Task: estimate the r²SCAN+rVV10 result for the orthorhombic BaCeO3(010)/tetragonal Cu2ZnSiTe4(001) interface.
Answer: work of separation per unit area 0.864 J/m2, d_min (film–substrate) 1.89 Å and potential step due to the interface dipole -2.09 eV

Task: estimate the r²SCAN+rVV10 result for R-3m RbSmS2(10-14) on F-43m InP(110).
Answer: work of separation per unit area 0.616 J/m2, d_min (film–substrate) 2.64 Å and potential step due to the interface dipole -1.35 eV